r2SCAN+rVV10 predicts that SbB3N3Cl3 (No. 4) has a mean atomic volume of 19.1 Å3/atom. r2SCAN+D4 gives P2Te3O14 (R-3m) a bulk modulus of 48 GPa. r2SCAN+rVV10 gives CdRh2Se4 (No. 227) a crystal density of 6.97 g cm⁻³, an E_hull (compound itself excluded from the hull) of 11 meV/atom and an atomisation energy per atom of 3.97 eV per atom. HSE predicts that Ra2Ba2O(O2)3 (No. 51) has an E_form of -1.93 eV per atom. r2SCAN+rVV10 predicts that Ca2Y2Bi3 (No. 166) has a maximum local moment m_max of 0.06 μ_B and a spontaneous magnetization of 0.05 T. r2SCAN+rVV10 predicts that SnH6C2P2O6 (No. 148) has a modulus of rigidity (G) of 14 GPa and a Young's modulus of 33 GPa. r2SCAN+rVV10 gives Co2SbTe (P-6m2) a calculated VBM–CBM gap of 0.00 eV. r2SCAN+U gives LiMnPO4 (No. 74) a crystal density of 3.87 g cm⁻³ and an E_hull (compound itself excluded from the hull) of 109 meV/atom. Measurements on LiMnPO4 (lithiophilite, Pnma) find a density of 3.5 g/cm³. r2SCAN+U gives SrV6O15 (No. 1) a crystal density of 3.92 g cm⁻³ and an E_hull (compound itself excluded from the hull) of 1 meV/atom. r²SCAN predicts that a (0001)-oriented surface of Cs3Cu3Sb2O8 (No. 166) has a surface formation energy of 0.32 J/m². r2SCAN+rVV10 predicts that KTaAs2 (P-4m2) has a crystal density of 4.82 g cm⁻³, an E_hull (compound itself excluded from the hull) of 453 meV/atom and an atomisation energy per atom of 4.02 eV per atom. r²SCAN gives the Na_i defect in Na7Y2(P3O10)(P2O7)2 (No. 13) a binding energy Eb of one inserted Na atom of -1.44 eV, an effective volume of one added sodium atom of 12.9 Å^3, an insertion voltage for a single Na atom of -1.44 V, a change in total cell magnetisation on addition of one sodium atom of 0.00 μ_B and an initial Na insertion voltage of -1.44 V. an optimally tuned hybrid (PBE-based, with a spin-orbit correction) gives VO(AsO4) (No. 14) a calculated direct–fundamental bandgap difference (optimally tuned hybrid functional) of 0.03 eV. r²SCAN gives NdB6 (No. 221) a crystal density of 4.94 g cm⁻³, an E_hull (compound itself excluded from the hull) of -96 meV/atom and a N(EF) of 0.10 per eV per atom. Experiment gives it a density of 4.95 g/cm³ (cubic, theoretical density). r²SCAN predicts that Ti6TlB11 (Pmmn) has an E_form of -1.00 eV per atom. r²SCAN predicts that LiBaB3O6 (No. 20) has a crystal density of 2.90 g cm⁻³, an E_hull (compound itself excluded from the hull) of 113 meV/atom and an atomisation energy per atom of 6.25 eV per atom.